{"compound": "AlP₂Y", "space_group": "P3m1", "system": "in the unit cell of InAlP₂", "method": "GGA-PBE", "theoretical direct gap Eg,dir [eV]": 1.542}